Calculated properties

compound & symmetry & system & functional & remark & maximum power factor per unit relaxation time (PF/τ) at room temperature [×10¹⁰ W/(m K² s)] & maximum power factor per unit relaxation time (PF/τ) at 600 K [×10¹⁰ W/(m K² s)] & maximum power factor per unit relaxation time (PF/τ) at 900 K [×10¹⁰ W/(m K² s)] \\
\hline
monoclinic YCrO$_4$F & C2/m & p-type carriers & HSE06+SOC & The holes are so heavy that they may hop rather than move in bands, which the calculation assumes & 12 & 14 & 14 \\